[DFT (r2SCAN)] Cu2Sn2P3Sb (C2): density of states within about 0.2 eV of the Fermi level = 0.426 states/eV per atom
[DFT (PBEsol)] C15 LaFe2 (Fd-3m): density of states within about 0.2 eV of the Fermi level = 1.124 states/eV per atom, spin polarisation near the Fermi level = -42.22 %, shear modulus (Hill average) = 32.63 GPa, Young's modulus (Hill average) = 87.86 GPa, elastic constant C11 = 132.7 GPa, elastic constant C12 = 76.63 GPa
[vdW-DF-cx] SrMoS4 (I4_1/amd), +3% biaxial strain parallel to (001): hole mass (harmonic mean over directions) = 2.070 m_e
[DFT (PBEsol)] Sn3GeTe4 (R3m): lattice constant a = 8.783 Å, lattice constant c = 10.89 Å, density = 6.429 g/cm³, mean distance to the nearest neighbour = 2.958 Å